Calculated properties

## Ca2AuSn2 (C2/m)
DFT (r2SCAN) results
permittivity at 633 nm (ε1): 7.1
permittivity at 633 nm (ε2): 22

## BaRu2Ge2B (P4/mmm)
DFT (r2SCAN) results
permittivity at 633 nm (ε1): 1.4
permittivity at 633 nm (ε2): 14

## HfIr₂Si₂ (I4/mmm)
DFT (r2SCAN) results
permittivity at 633 nm (ε1): -0.58
permittivity at 633 nm (ε2): 16

## MgRh₄Ga₃ (Pmmm)
DFT (r2SCAN) results
permittivity at 633 nm (ε1): 2.9
permittivity at 633 nm (ε2): 18

## Nb2Se (C2/m)
DFT (r2SCAN) results
permittivity at 633 nm (ε1): 2.4
permittivity at 633 nm (ε2): 22

## BaSrCuSi₃ (Fmmm)
DFT (r2SCAN) results
permittivity at 633 nm (ε1): 9.8
permittivity at 633 nm (ε2): 9.5

## Zr₃Pd₂Ga₄ (C2/m)
DFT (r2SCAN) results
permittivity at 633 nm (ε1): 3.4
permittivity at 633 nm (ε2): 18

## Sr2PdAu3Sn4 (P-4m2)
DFT (r2SCAN) results
permittivity at 633 nm (ε1): -5.8
permittivity at 633 nm (ε2): 10

## WFeRu₂ (P4/mmm)
DFT (r2SCAN) results
permittivity at 633 nm (ε1): 1.6
permittivity at 633 nm (ε2): 44

## La₂GaSi₂ (C2/m)
DFT (r2SCAN) results
permittivity at 633 nm (ε1): 4.3
permittivity at 633 nm (ε2): 19

## SrIr₂Sb₂ (C2/m)
DFT (r2SCAN) results
permittivity at 633 nm (ε1): 7.6
permittivity at 633 nm (ε2): 15

## YAg₄Au (F-43m)
DFT (r2SCAN) results
permittivity at 633 nm (ε1): -4.2
permittivity at 633 nm (ε2): 16

## NdCdGa (P-62m)
DFT (r2SCAN) results
permittivity at 633 nm (ε1): 7.5
permittivity at 633 nm (ε2): 27

## Au2ZnGa2 (P-3m1)
DFT (r2SCAN) results
permittivity at 633 nm (ε1): -3.3
permittivity at 633 nm (ε2): 32

## Li2SrCu2As2 (R-3m)
DFT (r2SCAN) results
permittivity at 633 nm (ε1): 12
permittivity at 633 nm (ε2): 11

## La3Ni2Cu9 (Immm)
DFT (r2SCAN) results
permittivity at 633 nm (ε1): -5.6
permittivity at 633 nm (ε2): 17

## Ba₂TaO₄ (I4/mmm)
DFT (r2SCAN) results
permittivity at 633 nm (ε1): 0.93
permittivity at 633 nm (ε2): 0.48

## Ba₃Mg₃Sn₈ (Immm)
DFT (r2SCAN) results
permittivity at 633 nm (ε1): 5.9
permittivity at 633 nm (ε2): 16

## ZrNiGe (Pnma)
DFT (r2SCAN) results
permittivity at 633 nm (ε1): 4.5
permittivity at 633 nm (ε2): 21

## Ca₃Au₄Sn (R-3m)
DFT (r2SCAN) results
permittivity at 633 nm (ε1): -11
permittivity at 633 nm (ε2): 22

## Ba₂Pt₄In₃Ge (P-4m2)
DFT (r2SCAN) results
permittivity at 633 nm (ε1): -10
permittivity at 633 nm (ε2): 15

## NiInGa (F-43m)
DFT (r2SCAN) results
permittivity at 633 nm (ε1): -3.5
permittivity at 633 nm (ε2): 11

## LaPd₆Sn₄ (P-6m2)
DFT (r2SCAN) results
permittivity at 633 nm (ε1): -0.76
permittivity at 633 nm (ε2): 18

## NbRuSi (Ima2)
DFT (r2SCAN) results
permittivity at 633 nm (ε1): 11
permittivity at 633 nm (ε2): 31

## Ta₅RhIr₄ (P4/mmm)
DFT (r2SCAN) results
permittivity at 633 nm (ε1): 12
permittivity at 633 nm (ε2): 15

## La₃Ir₇Zn₂ (R-3m)
DFT (r2SCAN) results
permittivity at 633 nm (ε1): -9.5
permittivity at 633 nm (ε2): 28

## BaGa₄ (I4/mmm)
DFT (r2SCAN) results
permittivity at 633 nm (ε1): 0.22
permittivity at 633 nm (ε2): 26

## Sc₂HfRu₃ (P4/mmm)
DFT (r2SCAN) results
permittivity at 633 nm (ε1): 8.4
permittivity at 633 nm (ε2): 15

## hexagonal cuprous phosphide
DFT (r2SCAN) results
permittivity at 633 nm (ε1): 14
permittivity at 633 nm (ε2): 21

## MgWNi₆ (P4/mmm)
DFT (r2SCAN) results
permittivity at 633 nm (ε1): -6.7
permittivity at 633 nm (ε2): 39

## Y₃Pd₂PtSn₃ (P-62m)
DFT (r2SCAN) results
permittivity at 633 nm (ε1): 0.17
permittivity at 633 nm (ε2): 18

## CrFe8 (I4/mmm)
DFT (r2SCAN) results
permittivity at 633 nm (ε1): -0.51
permittivity at 633 nm (ε2): 26